Calculated properties

transition state in the aqueous cleavage of the Si-F bond of Si(SiH3)3-F (a cluster model of silicon after a halogen's etch) by acid hydrolysis with H3O⁺, 6 further explicit waters, etchant at 1 mol/L, direct path with no adduct; at this point: Si-O forms, Si-F breaks and 2 H transfers
functional: B3LYP-D4/C-PCM
Si-F distance (bond to the leaving group): 2.007 Å
magnitude of the imaginary frequency: 424 cm-1
Si-O distance (forming bond): 1.857 Å
angle between the forming bond and the bond to the leaving group: 177 degrees

the reactant complex of the gas-phase ligand exchange AlF3 + SiCl(CH3)3 → AlClF2 + SiF(CH3)3, singlet
functional: ωB97X-D3(BJ)
Si-F distance (bond that the reaction forms): 3.35 Å
Si-F Mayer bond order (bond that the reaction forms): 0.00

the gas-phase ligand exchange RuHF4 + SiH4 → RuH2F3 + SiH3F
functional: ωB97X-D3(BJ)
Si-F distance (new bond in the second product): 1.61 Å
Si-F Mayer bond order (new bond in the second product): 1.06
Hirshfeld charge on the Si in the second product: 0.43 e

the first transition state in the aqueous cleavage of the Si-F bond of Si(OH)3-F by OH⁻, 6 further explicit waters, etchant at 1 mol/L, associative path; at this point: Si-O forms and H transfer
functional: B3LYP-D4/C-PCM
Si-F distance (bond to the leaving group): 1.635 Å
magnitude of the imaginary frequency: 151 cm-1
Si-O distance (forming bond): 2.543 Å
angle between the forming bond and the bond to the leaving group: 178 degrees

gas-phase conversion of SiF2(OH)2 to SiF(OH)3 via protonolysis by H2O with release of HF
functional: ωB97X-D3(BJ)
Si-F distance (reacting bond in the first reactant): 1.58 Å
Si-F Mayer bond order (reacting bond in the first reactant): 1.16
Hirshfeld charge on the Si in the first reactant: 0.62 e
H-O distance (reacting bond in the second reactant): 0.96 Å
H-O Mayer bond order (reacting bond in the second reactant): 1.00

transition state for the gas-phase ligand-exchange reaction RhF6 + SiCl4 → RhClF5 + SiCl3F, quartet path, step 1 of 2
functional: ωB97X-D3(BJ)
Si-F distance (bond that the reaction forms): 1.81 Å
Si-F Mayer bond order (bond that the reaction forms): 0.64

reactant complex of the gas-phase ligand exchange GaF3 + Si(CH3)3(N(CH3)2) → Ga(N(CH3)2)F2 + SiF(CH3)3, multiplicity: singlet
functional: ωB97X-D3(BJ)
Si-F distance (bond that the reaction forms): 3.34 Å
Si-F Mayer bond order (bond that the reaction forms): 0.03

transition state for the gas-phase ligand-exchange reaction SiF4 + SiH(CH3)3 → SiHF3 + SiF(CH3)3, along the singlet reaction coordinate
functional: ωB97X-D3(BJ)
Si-F distance (forming bond): 1.97 Å
Si-F Mayer bond order (forming bond): 0.42

the gas-phase ligand exchange SiF2(CH3)2 + Al(CH3)3 → SiF(CH3)3 + Al(CH3)2F
functional: ωB97X-D3(BJ)
Si-F distance (reacting bond in the first reactant): 1.60 Å
Si-F Mayer bond order (reacting bond in the first reactant): 1.10
Hirshfeld charge on the Si in the first reactant: 0.52 e
Al-C distance (reacting bond in the second reactant): 1.96 Å
Al-C Mayer bond order (reacting bond in the second reactant): 1.05
Hirshfeld charge on the Al in the second reactant: 0.59 e